Calculated properties

* ZrWTi<sub>2</sub> [Fm-3m, #225]: HSE06 hybrid DFT calculated band gap 0.00 eV
* gamma''-NbNi3 [I4/mmm], +2% uniaxial strain along [001], other dimensions held: MS-PBEl calculated band gap 0.00 eV
* Ga<sub>4</sub>S<sub>4</sub>TeSe [Imm2, #44], fixed Al<sub>4</sub>S<sub>4</sub>TeSe cell: HSE06 hybrid DFT calculated band gap 3.04 eV
* In<sub>2</sub>Al<sub>3</sub>As<sub>3</sub>Bi<sub>2</sub> [Imm2, #44]: EV93 calculated band gap 0.00 eV
* SeAs2O6F2 [P-3]: r2SCAN+D3(BJ) calculated band gap 3.06 eV
* GeBiF<sub>5</sub> [C2/c, #15]: HSE06 hybrid DFT calculated band gap 4.17 eV
* VPSe [Immm, #71]: DFT (PBEsol) calculated band gap 0.00 eV
* V<sub>8</sub>Pd [I4/mmm, #139], under an applied pressure of 1.5 GPa: HISS calculated band gap 0.00 eV
* NbCrN [P4/nmm]: HISS calculated band gap 0.00 eV
* LaAu<sub>2</sub>Zn<sub>2</sub> [I4/mmm, #139], ε_[001] = +1%, uniaxial: vdW-DF-cx calculated band gap 0.00 eV
* Zn<sub>2</sub>GaAl [C2/m, #12]: HSE06 hybrid DFT calculated band gap 0.00 eV
* Ag<sub>2</sub>InGaBr<sub>4</sub>I<sub>4</sub> [P1, #1]: DD-RSH-CAM calculated band gap 4.58 eV
* YNi<sub>3</sub>Au<sub>2</sub> [P6/mmm, #191], fixed YNi<sub>3</sub>Cu<sub>2</sub> cell: DFT (PBEsol) calculated band gap 0.00 eV
* Hf<sub>2</sub>Ru [P-3m1, #164]: DFT (PBEsol) calculated band gap 0.00 eV
* PdPt<sub>5</sub>Fe<sub>2</sub> [I4/mmm, #139]: r2SCAN meta-GGA (remark: not the ground state) calculated band gap 0.00 eV
* Al3PSb2 [I-4m2], -4.5% biaxial strain in the (001) plane: DFT (PBEsol) calculated band gap 0.52 eV
* Mg<sub>5</sub>ZnTe<sub>6</sub> [P31m, #157]: DFT (PBEsol) calculated band gap 2.12 eV
* KCdP [P63/mmc]: HSE06 hybrid DFT calculated band gap 1.02 eV
* CaNiAg [Imma, #74]: r2SCAN meta-GGA calculated band gap 0.00 eV
* WReTe4 [R3m]: rVV10 calculated band gap 0.00 eV
* La<sub>3</sub>Ti<sub>3</sub>Al<sub>2</sub>C<sub>2</sub> [Fmmm, #69]: r2SCAN meta-GGA calculated band gap 0.00 eV
* GaAl2BSb4 [P3m1]: revTPSS calculated band gap 0.00 eV
* Ti<sub>3</sub>Mn [Immm, #71]: HSE06 hybrid DFT calculated band gap 0.00 eV
* Pb<sub>4</sub>Cd<sub>2</sub>Se<sub>5</sub>Te [P-3m1, #164], +1.5% (0001) biaxial strain: HSE06 hybrid DFT calculated band gap 0.85 eV